DFT results

| crystal | symmetry | case | functional | remark | result | expt. |
|---|---|---|---|---|---|---|
| Hg2Ge2Bi3As | C2 | - | DFT (LDA) | - | volume 30.1 Å³ per atom | - |
| Ta-Cr compound Ta3Cr | P4/mmm | - | SevenNet-l3i5 (machine-learned potential) | - | formation energy 0.03 eV per atom | - |
| Sr2CdO3 | I4/mmm | - | r²SCANh | - | calculated smallest direct gap 3.042 eV | - |
| Y4ZrTa3As4 (yttrium zirconium tantalum arsenide) | C2/m | - | DFT-r2SCAN | - | highest zone-centre vibration of the computed cell 247.6 cm⁻¹ | - |
| BeCuAgGeTe4 | I-4 | - | DFT-r2SCAN | - | lowest optical phonon at the zone centre (negative if imaginary) 47.51 cm⁻¹ | - |
| LaBrI2 | Cmcm | +3% (010) biaxial strain | HSE06+D3 | - | lowest optical phonon at the zone centre (negative if imaginary) 42.59 cm⁻¹ | - |
| SrLaSi4 (strontium lanthanum silicide) | I-4m2 | - | DFT-r2SCAN | - | formation energy -0.58 eV per atom | - |
| Co-Al compound CoAl2 | Fm-3m | - | EAM (force field) | - | volume 14.9 Å³ per atom | - |
| Ga3NPSb | P3m1 | - | DFT-PBEsol | - | formation energy -0.01 eV per atom | - |
| HfZrRu2Sb2 (hafnium zirconium ruthenium antimonide) | P-4m2 | - | vdW-DF2 | - | density of states within about 0.4 eV of the Fermi level 1.131 states/eV per atom; highest zone-centre vibration of the computed cell 176.3 cm⁻¹; energy of mixing from HfRuSb and ZrRuSb in the F-43m structure -0.746 meV/atom | - |
| V-Co-Zn compound VCo2Zn | Fm-3m | - | vdW-DF-cx | - | net magnetic moment 0.25 μB per atom | - |
| Nb-W compound Nb3W | Pm-3n | +1.12% shear deformation between [001] and [110] | PET-OMat-S (machine-learned potential) | - | energy relative to the unstrained cell 0.341 meV/atom; shear stress 0.523 GPa | - |
| CsK2LiCl4 | Cmmm | - | HLE16 | doubtful | hole mass (harmonic mean over directions) 2.901 m_e | - |
| Mg-Y-Pt compound MgYPt2 | Fm-3m | - | PET-OMAD-S (machine-learned potential) | - | formation energy -0.98 eV per atom | - |
| PbAg2SiS3Se | P1 | - | DFT-r2SCAN | - | calculated smallest direct gap 1.564 eV | - |
| Ba3SnO (barium tin oxide) | Imma | - | DFT-PBEsol | - | calculated band gap 0.00 eV | - |
| InGa3P2Sb2 | P3m1 | - | r²SCAN+D3(BJ)-ATM | - | formation energy -0.26 eV per atom | - |
| Sc-Pd-Mg compound ScPd2Mg2 | P-3m1 | - | PET-OMAD-S (machine-learned potential) | - | shear modulus (Hill average) 29.81 GPa; Young's modulus (Hill average) 79.55 GPa; elastic constant C11 122.5 GPa; elastic constant C12 65.80 GPa; elastic constant C13 56.27 GPa; elastic constant C33 118.8 GPa | - |
| Sr2NbO4 | I4/mmm | +2% uniaxial strain along [110] | DFT-HSE06 | - | density of states within about 0.2 eV of the Fermi level 0.280 states/eV per atom; energy relative to the unstrained cell 2.058 meV/atom; uniaxial stress, positive in tension 2.299 GPa | - |
| Nb-Ir-Co compound NbIrCo | P6_3/mmc | P = 8 GPa | DFT-r2SCAN | - | lattice constant a 4.196 Å; lattice constant c 5.293 Å; density 14.16 g/cm³; mean distance to the nearest neighbour 2.497 Å; shortest distance from Co to its first shell of neighbours 2.422 Å; longest distance from Co to its first shell of neighbours 2.760 Å | - |
| In7PAs6 | R3m | +2% uniaxial strain along [11-20] | DFT-r2SCAN | without LO-TO splitting | highest zone-center phonon frequency 314 cm⁻¹ | - |
| Ti-Ta-Al compound Ti2TaAl3 | P-3m1 | - | DFT-PBEsol | - | density of states within about 0.2 eV of the Fermi level 0.637 states/eV per atom; shear modulus (Hill average) 60.23 GPa; Young's modulus (Hill average) 156.1 GPa; elastic constant C11 227.9 GPa; elastic constant C12 123.4 GPa; elastic constant C13 37.44 GPa | - |
| CsTaTeO6 | P312 | - | DFT-r2SCAN | - | hole mass (harmonic mean over directions) 1.994 m_e | - |
| LaMn2Sb2 (lanthanum manganese antimonide) | P-3m1 | - | DFT-PBEsol | - | net magnetic moment 0.00 μB per atom | - |
| Pb2SeTe | P4/nmm | +2.4% (001) biaxial strain | DFT-PBEsol | - | mean in-plane stress, positive in tension 2.825 GPa | - |
| orpiment (diarsenic trisulfide) | - | - | r²SCAN+D3(BJ) | - | lowest optical phonon at the zone centre (negative if imaginary) 25.32 cm⁻¹ | - |
| Ti-Hg compound TiHg | Pmma | - | r²SCAN+SOC | - | net magnetic moment 0.68 μB per atom | - |
| Lu-Ga compound Lu2Ga | I4/mmm | - | MACE-MPA-0 (machine-learned potential) | - | bulk modulus 57 GPa | - |
| MgMoO4 (magnesium molybdate) | Cmcm | - | PET-OMAD-S (machine-learned potential) | - | bulk modulus 58 GPa | - |
| Y-Ru-Ni compound Y3Ru2Ni | P4/mmm | +2% biaxial strain in (110), no Poisson relaxation | DFT-r2SCAN | - | mean distance to the nearest neighbour 2.930 Å; shortest distance from Y to its first shell of neighbours 2.909 Å; longest distance from Y to its first shell of neighbours 3.024 Å | - |
| RbVI3 (rubidium vanadium iodide) | P6_3/mmc | at the lattice parameters of CsVI3 | PBEsol+SOC | - | largest spin moment on one atom 2.619 μB; largest orbital moment on one atom, in size 0.030 μB | unstrained RbVI3 (P63/mmc): ordered moment = 1.4 μB (for V, extrapolated to 0 K) |
| Li2CsCl3 (lithium cesium chloride) | Immm | at the lattice parameters of Li2TlCl3 | DFT-r2SCAN | without LO-TO splitting | highest zone-center phonon frequency 379 cm⁻¹ | - |